Computed values

cubic zirconium nickel antimonide Zr$_{3}$Ni$_{3}$Sb$_{4}$ in I$\bar{4}$3d by DFT-r2SCAN → hole-polaron mass m$_{pol}$ 1.2 m_0
trigonal Sr$_{2}$H$_{3}$I in P$\bar{3}$m1 by DFT-r2SCAN → hole-polaron mass m$_{pol}$ 0.60 m_0
triclinic In$_{2}$ZnTe$_{3}$Se in P1 by r²SCAN+rVV10 and r²SCAN → hole-polaron mass m$_{pol}$ 0.43 m_0
monoclinic Sr$_{2}$Ba$_{3}$Si$_{2}$N$_{6}$ in C2/c by DFT-r2SCAN → hole-polaron mass m$_{pol}$ 5.0 m_0
chalcopyrite CdSiAs2 in I-42d by DFT-r2SCAN → hole-polaron mass m$_{pol}$ 0.22 m_0
ZnGeN2 in I-42d by DFT-r2SCAN → hole-polaron mass m$_{pol}$ 1.1 m_0
K2NiF4-type calcium orthogermanate in I4/mmm by DFT-r2SCAN → hole-polaron mass m$_{pol}$ 4.7 m_0
orthorhombic erbium copper sulfide ErCuS$_{2}$ in Pnma by DFT-r2SCAN → hole-polaron mass m$_{pol}$ 1.2 m_0
tetragonal magnesium cadmium zinc telluride MgCd$_{2}$ZnTe$_{4}$ in I$\bar{4}$ by r²SCAN+rVV10 and r²SCAN → hole-polaron mass m$_{pol}$ 0.74 m_0
monoclinic ZnCu$_{2}$GeTeS$_{3}$ in Cm by DFT-r2SCAN → hole-polaron mass m$_{pol}$ 0.52 m_0
orthorhombic antimony selenide by r²SCAN+rVV10 and r²SCAN → hole-polaron mass m$_{pol}$ 1.1 m_0
tetragonal aluminum monoxycarbide in I$\bar{4}$2d by DFT-r2SCAN → hole-polaron mass m$_{pol}$ 2.2 m_0